compound & symmetry & system & functional & remark & specific surface energy [J m-2] \\
\hline
calcium bismuth fluoride Ca$_{2}$BiF & P4/nmm, tetragonal & (100) slab, 11.6 Å film & SCAN+rVV10 & doubtful: it includes the strain energy of another functional's geometry & 0.78 \\
Ta$_{8}$Zn intermetallic & I4/mmm, tetragonal & (110) slab, 13.6 Å film & vdW-DF2 & doubtful: it includes the strain energy of another functional's geometry & 2.11 \\
tungsten dinitride (WN$_{2}$) & P6$_{4}$22, hexagonal & (10-11) slab, 7.9 Å film & HISS & doubtful: it includes the strain energy of another functional's geometry & 1.73 \\
Ca$_{2}$PdAu intermetallic & Fm-3m, cubic & (110) slab, 10.0 Å film & PET-OMAD-S (machine-learned potential) & - & 0.62 \\
orthorhombic CsAgCl$_{2}$ & - & (001) slab, 11.1 Å film & revTPSS & doubtful: it includes the strain energy of another functional's geometry & 0.12 \\
CuGa$_{2}$AsSe$_{2}$ & Cmc2$_{1}$, orthorhombic & (110) slab, 11.9 Å film & PET-OMAD-S (machine-learned potential) & - & 0.35 \\
KZn4P3 & R-3m & (11-20) surface, 8.0 Å film & DFT (r2SCAN) & - & 0.54 \\
V$_{3}$W$_{3}$Mo$_{2}$ intermetallic & Immm, orthorhombic & (100) slab, 4.6 Å film & DFT (PBEsol) & - & 3.71 \\
indium zinc vanadium fluoride InZnVF$_{6}$ & P312, trigonal & (11-20) slab, 10.7 Å film & DFT (r2SCAN) & - & 0.29 \\
Al2B2N3As & Cm & (010) surface, 6.6 Å film & PET-OMAD-S (machine-learned potential) & - & 1.08 \\
CsCl-type RhZn & - & (110) slab, 18.9 Å film & LDA (VWN) & doubtful: it includes the strain energy of another functional's geometry & 2.17 \\
cesium copper sulfide CsCuS & Cmcm, orthorhombic & (100) slab, 5.3 Å film & r2SCAN+SOC & doubtful: it includes the strain energy of another functional's geometry & 0.21 \\
ZnGa$_{4}$Al$_{5}$ intermetallic & P2/m, monoclinic & (110) slab, 4.1 Å film & hybrid DFT (HSE06) & doubtful: it includes the strain energy of another functional's geometry & 0.70 \\
BaV2O6 & C2/m & (010) surface, 5.6 Å film & DFT (r2SCAN) & - & 0.20 \\
yttrium indium selenide Y$_{4}$InSe$_{3}$ & I4/mmm, tetragonal & (100) slab, 8.7 Å film & DFT (PBEsol) & - & 0.68 \\
GdFeO3-type bismuth manganese trioxide & - & (100) slab, 11.2 Å film & DFT (PBEsol) & - & 0.72 \\
La$_{4}$Ag$_{3}$Sn intermetallic & I4/mmm, tetragonal & (100) slab, 13.5 Å film & DFT (r2SCAN) & - & 0.79 \\
In$_{5}$P$_{3}$As$_{2}$ & C2, monoclinic & (100) slab, 18.8 Å film & optB86b-vdW & doubtful: it includes the strain energy of another functional's geometry & 0.89 \\
Nb4InC2Bi & P-6m2 & (11-20) surface, 4.9 Å film & DFT (r2SCAN) & - & 1.84 \\
AgCuAu$_{2}$Sn$_{2}$ intermetallic & Cmme, orthorhombic & (110) slab, 5.3 Å film & DFT (r2SCAN) & - & 0.62 \\
GaAl$_{3}$N$_{3}$As & P3m1, trigonal & (11-20) slab, 8.2 Å film & HSE03+SOC & doubtful: it includes the strain energy of another functional's geometry & 0.56 \\
VMo$_{6}$ intermetallic & R-3m, rhombohedral & (0001) slab, 12.6 Å film & hybrid DFT (HSE06) & doubtful: it includes the strain energy of another functional's geometry & 3.41 \\
calcium zinc germanide Ca$_{3}$Zn$_{2}$Ge$_{4}$ & C2/m, monoclinic & (010) slab, 8.4 Å film & HSEsol & doubtful: it includes the strain energy of another functional's geometry & 0.92 \\
Ca2Pd3 & Cmce & (110) surface, 9.4 Å film & hybrid DFT (HSE06) & doubtful: it includes the strain energy of another functional's geometry & 1.07 \\